Q: What does HSE06 on r2SCAN geometries give for an In atom (bonded to 5 O; 3.81 Å from the defect) at an O vacancy (charge 0; the missing O was bonded to 2 In and 1 Zn; nearest metals In at 2.0 Å, Zn at 2.1 Å, In at 2.6 Å, In at 2.7 Å and Ga at 3.4 Å) in a-In–Ga–Zn–O with cation ratio In:Ga:Zn = 3:1:1 (remark: such values missed their lab check, which had only other elements; a learned potential made the glass; it may ionize in a larger cell; the sign means little, as η is near 1)?
A: The quadrupole coupling C_Q of ¹¹⁵In is 245 MHz.